DFT results

| crystal | symmetry | theory | shear modulus [GPa] | Young's modulus [GPa] |
|---|---|---|---|---|
| CuLaSe2 | P2_1/c | r²SCAN | 33 | 85 |
| Hf3TaNi4InSn3 | P-42m | r²SCAN | 85 | 214 |
| CsTlF3 | Fm-3m | r2SCAN+rVV10 | 13 | 36 |
| FeTiSi | P-62m | r2SCAN+rVV10 | 102 | 252 |
| Ca2PdAu | P4/mmm | r²SCAN | 25 | 65 |
| HfNa8Si6O18 | R-3m | r²SCAN | 56 | 144 |
| Ru4Al2Si | Pnma | r²SCAN | 107 | 280 |
| PdBi8O8Br12 | C2/m | r2SCAN+rVV10 | 23 | 58 |